First-principles data

single fluorine adatom on a bare ZrN(100) surface by r²SCAN+rVV10 (remark: not checked against measurements; the program warned about an electronic state) -> Ead, free-atom reference (negative for exothermic adsorption) -6.180 eV
Mn adatom on single-layer 1T-HfSe2 by HSE06+D3(BJ)//r²SCAN+rVV10 (remark: the same calculation in r2SCAN+rVV10 missed its lab check on metal adatoms; the program warned about an electronic state; may depend on the cell and k-mesh) -> Ead, free-atom reference (negative for exothermic adsorption) -1.817 eV
isolated Ag adatom on NH-terminated TiN(111) (1 ML NH on the sites of the next N layer) by RPBE (remark: the same calculation in r2SCAN+rVV10 missed its lab check on metal adatoms; an idealized termination) -> Ead, free-atom reference (negative for exothermic adsorption) -0.331 eV
isolated O adatom on Re(0001) by r²SCAN+rVV10 (remark: not checked against measurements) -> Ead, free-atom reference (negative for exothermic adsorption) -6.749 eV
Ru/Ag(2 ML)/Pt(111) (single adatom, pseudomorphic film) by r²SCAN+rVV10 (remark: this method missed its lab check on metal adatoms; the slab's magnetism may be an artefact; the added element's arrangement is assumed) -> Ead, free-atom reference (negative for exothermic adsorption) -2.707 eV
a single Mo adatom on monolayer 1T-PtSe2 by rev-vdW-DF2 (remark: the same calculation in r2SCAN+rVV10 missed its lab check on metal adatoms; the adatom is metastable, as it's lower once it enters or rearranges the surface) -> Ead, free-atom reference (negative for exothermic adsorption) -3.278 eV
Pb/Ru(0001) (single adatom, 1 ML H in fcc hollows) by rev-vdW-DF2 (remark: the same calculation in r2SCAN+rVV10 missed its lab check on metal adatoms) -> Ead, free-atom reference (negative for exothermic adsorption) -3.150 eV
a single Hf adatom on bare TiC(100) by rev-vdW-DF2 (remark: the same calculation in r2SCAN+rVV10 missed its lab check on metal adatoms) -> Ead, free-atom reference (negative for exothermic adsorption) -4.787 eV
isolated Pd adatom on Os(0001) by RPBE (remark: the same calculation in r2SCAN+rVV10 missed its lab check on metal adatoms) -> Ead, free-atom reference (negative for exothermic adsorption) -3.359 eV
a single W adatom on Nb(110) by PBEsol (remark: the same calculation in r2SCAN+rVV10 missed its lab check on metal adatoms) -> Ead, free-atom reference (negative for exothermic adsorption) -6.736 eV
single V adatom on monolayer WSe2 by rev-vdW-DF2 (remark: the same calculation in r2SCAN+rVV10 missed its lab check on metal adatoms) -> Ead, free-atom reference (negative for exothermic adsorption) -1.772 eV
isolated Zr adatom on Mo(211) by PBEsol (remark: the same calculation in r2SCAN+rVV10 missed its lab check on metal adatoms) -> Ead, free-atom reference (negative for exothermic adsorption) -7.292 eV